{"formula": "w-aluminum nitride", "case": "Sc_Al–O_N pair, charge 0, spin 1/2, about C1 symmetry, nucleus: Al with 4 N at 1.87 to 1.90 Å, 5.28 Å from the atom with the most spin", "xc": "HSE06", "remark": "the isotropic part lacks core polarization", "isotropic ²⁷Al HFCC [MHz]": 29.5, "axial part b of the aluminum-27 hyperfine interaction (A∥ = A_iso + 2b) [MHz]": 1.47}
{"formula": "sapphire (alumina)", "case": "Y_Al–Ge_Al pair, charge 0, spin 1/2, about C3 symmetry, nucleus: Al with 6 O at 1.83 to 2.00 Å, 3.6 Å from the atom with the most spin, mean of 3 alike", "xc": "HSE06", "remark": "this charge is never the stable one; the isotropic part lacks core polarization", "isotropic ²⁷Al HFCC [MHz]": 7.76, "axial part b of the aluminum-27 hyperfine interaction (A∥ = A_iso + 2b) [MHz]": 0.72}